When Li on Zn's site in MgZn3O4 [Cm] (site 2a at 0.25 0 0.91) is calculated with r2SCAN with HSE06 band edges (remark: further charges may be stable), the ε(0/-) − Ev is 0.69 eV and the Ec − ε(0/-) is 2.38 eV.
When Fe on the La site (FeLa) in LaBi3Se6 [P21/m, #11] is calculated with r2SCAN+rVV10 with HSE06 band edges, the ε(0/-) − Ev is 0.41 eV, the Ec − ε(0/-) is 1.16 eV, the ε(-/2-) − Ev is 1.46 eV and the Ec − ε(-/2-) is 0.11 eV.
When Al on the Mg site (AlMg) in Mg2ZnO3 [Cmc21, #36] is calculated with HSE06, the ε(+/0) − Ev is 4.19 eV and the Ec − ε(+/0) is 0.11 eV.
When an O vacancy defect (VO) in Zn4B6O13 [I-43m, #217] (24g (0.14, 0.14, 0.42)) is calculated with DD-RSH-CAM (remark: further charges may be stable), the ε(2+/0) − Ev is 5.41 eV and the Ec − ε(2+/0) is 2.17 eV.